DFT results

Compound & Space group & Theory & Pugh ratio (K/G) & Speed of sound (longitudinal) [km s⁻¹] & Transverse sound velocity [km s⁻¹] & Mean sound velocity v$_{m}$ [km s⁻¹] & T$_{Debye}$ [K] & Amorphous limit of the lattice thermal conductivity [W/(m K)] \\
\hline
Hf1 Te2 & P6$_{3}$mc & r2SCAN+rVV10 & 1.58 & 2.54 & 1.49 & 1.65 & 156 & 0.31 \\